[r²SCAN+rVV10] Fm-3m Ag(111) on Fm-3m PaN(100): work of separation = 1.91 J m-2, d_min (film–substrate) = 3.03 Å, work function of the film minus that of the substrate = 1.82 eV
[r²SCAN+rVV10] Au(111) on Li3PO4(110) (lithiophosphate structure): interlayer distance at the interface = 2.50 Å
[r²SCAN+rVV10 with HSE06 band edges] Fm-3m NbN(100) on Fm-3m SrPo(100) (remark: this method failed a lab check: a barrier's change between two metals on one substrate): electron injection barrier = 0.334 eV, hole injection barrier = 1.16 eV
[DFT (r2SCAN)] ordered ZnSe0.25S0.75 (I-42m): B0 = 75 GPa
[a dielectric-dependent hybrid + spin-orbit coupling] SrZrO3/LaScO3 on SrZrO3(001) (remark: this method failed a lab check: barrier for electrons): conduction band step from the first layer to the second layer = 0.710 eV
[r²SCAN with HSE06 band edges] tantalum nitride deposited on SiGe(110) (remark: this method failed a lab check: a barrier's change between two nitrides or other such compounds on Si or Ge): electron injection barrier = 0.693 eV, hole injection barrier = 0.341 eV
[r²SCAN+rVV10 with HSE06 band edges] titanium aluminide (101) (P4/mmm)/aluminum tantalate (010) (Pbcn) interface (remark: this method failed a lab check: a barrier's change between two metals on one substrate): electron injection barrier = 0.359 eV, hole injection barrier = 4.62 eV
[r²SCAN+rVV10] P-3m1 PtTe2(0001) on Pnnm Bi2O2S(021): d_min (film–substrate) = 3.46 Å, interface dipole = 0.0172 eV
[DFT (r2SCAN)] Sc3Ni2In4 (P-6): mass density = 6.84 g/cm3, energy above the convex hull of competing phases = -28 meV per atom, atomisation energy per atom = 3.98 eV per atom, density of states at the Fermi level = 0.26 per eV per atom
[r²SCAN+rVV10] film of barium hydride (100) (Pnma) on potassium chloride (100) (Fm-3m), lattice match 2: work of separation = 0.252 J m-2, d_min (film–substrate) = 2.62 Å, interface dipole = 1.32 eV
[r²SCAN+rVV10] film of TaNi2(112) (I4/mmm) on alumina(100) (C2/m): d_min (film–substrate) = 2.19 Å, interface dipole = 0.624 eV
[HSE06 + spin-orbit coupling] interface of GaAs0.1875Sb0.8125 with aluminum antimonide (substrate: GaSb(001)): conduction band step from the first layer to the second layer = 0.674 eV, valence band step from the second layer to the first layer = 0.411 eV, calculated energy gap of the first layer = 0.371 eV, calculated energy gap of the second layer = 1.46 eV
[r²SCAN+rVV10 with HSE06 band edges] YCuO2(11-20) (P6_3/mmc) grown on cadmium sulfide (100) (F-43m): valence band step from the substrate to the film = 0.483 eV, conduction band step from the substrate to the film = 2.30 eV
[r²SCAN+rVV10 with HSE06 band edges] dysprosium chloride (001) (Cmcm) grown on gallium arsenide (100) (F-43m) (remark: 4f levels left out): valence band step from the substrate to the film = -4.21 eV, conduction band step from the substrate to the film = -0.734 eV
[DFT (r2SCAN)] Li2Pd5P3 (C2/c): modulus of elasticity in shear = 37 GPa, elastic modulus = 99 GPa
[r²SCAN+rVV10 with HSE06 band edges] platinum(111) (Fm-3m)/titanium nickel tin (110) (F-43m) interface, lattice match 2 (remark: this method failed a lab check: a barrier's change between two metals on one substrate): electron injection barrier = 0.0139 eV, hole injection barrier = 0.581 eV
[r²SCAN+rVV10 with HSE06 band edges] cadmium selenide (11-20) (P6_3mc) grown on magnesium telluride (10-10) (P6_3mc): valence band step from the substrate to the film = -0.00142 eV, conduction band step from the substrate to the film = -1.66 eV
[r²SCAN+rVV10] gold(111)/yttrium orthosilicate (001) (remark: this method failed a lab check: a work of adhesion's change between two substrates): work of separation = 0.760 J m-2, Wad (capped at 2γ_metal) = 0.764 J m-2, contact angle = 112 °
[HSE06 with r²SCAN's spin-orbit shift] calcium iodide/In2Se3-tet bilayer: calculated energy gap of the bottom layer = 1.50 eV, calculated energy gap of the top layer = 4.65 eV
[r²SCAN+rVV10] film of FeCo(110) (Pm-3m) on Ti5Se4(100) (I4/m): work of separation = 1.62 J m-2, d_min (film–substrate) = 2.26 Å, work function of the film minus that of the substrate = 1.57 eV
[DFT (r2SCAN)] ordered MgSiAs0.5P1.5 (C2): modulus of elasticity in shear = 36 GPa, elastic modulus = 94 GPa
[DFT (r2SCAN)] Gd3Si5 on Si(110), with segregated B: interfacial energy σ = 1.05 J m-2
[dielectric-dependent PBE0] a-Al0.5Si0.5O1.07N0.46 gate dielectric on gallium nitride (remark: a learned potential made the glass): calculated dielectric film band gap (Eg) = 6.42 eV
[r²SCAN+rVV10] film of lanthanum oxytelluride (101) (I4/mmm) on AlGaAs2(100) (P-4m2) [zincblende (110)]: work of separation = 0.503 J m-2, d_min (film–substrate) = 2.63 Å, interface dipole = -1.77 eV
[HSE06 + spin-orbit coupling] Si0.09375Ge0.90625/MgS0.5Se0.5 on GaAs(110) (remark: this method failed a lab check: barrier for electrons): conduction band step from the first layer to the second layer = 0.403 eV
[a dielectric-dependent hybrid + spin-orbit coupling] interface of La0.5Y0.5InO3 with strontium stannate (substrate: Sr0.5Pb0.5SnO3(001)): valence band step from the second layer to the first layer = 0.761 eV, calculated energy gap of the first layer = 4.78 eV, calculated energy gap of the second layer = 4.22 eV
[DFT (r2SCAN)] PrPd2Si2 (I4/mmm): −ΔE for reaction with Mg(s) = 0.28 eV per Mg atom, first-step mass gain due to Mg uptake = 11.9 %
[r²SCAN+rVV10] film of gallium nitride (111)A (F-43m) on Cu2HgSiSe4(110) (Pmn2_1): work of separation = 1.22 J m-2, d_min (film–substrate) = 1.69 Å, interface dipole = 1.08 eV
[r²SCAN+rVV10] silver(001)/titanium carbide (001): work of separation = 1.61 J m-2, Wad (capped at 2γ_metal) = 1.61 J m-2, contact angle = 76.1 °, interlayer distance at the interface = 2.34 Å
[r²SCAN+rVV10] film of indium(101) (I4/mmm) on copper scandium oxide (10-10) (P6_3/mmc): d_min (film–substrate) = 2.51 Å, interface dipole = 0.290 eV
[r²SCAN with HSE06 band edges] cadmium deposited on Ga2AsSb(110) (remark: this method failed a lab check: a barrier's change between two contacts on one III–V crystal; this method failed a lab check: a barrier's change between two nitrides or other such compounds on Si or Ge): electron injection barrier = 0.255 eV, hole injection barrier = 0.157 eV
[r²SCAN with HSE06 band edges] holmium deposited on InGaP2(001) (remark: this method failed a lab check: a barrier's change between two contacts on one III–V crystal; this method failed a lab check: a barrier's change between two nitrides or other such compounds on Si or Ge; 4f levels left out): electron injection barrier = 0.273 eV, hole injection barrier = 1.46 eV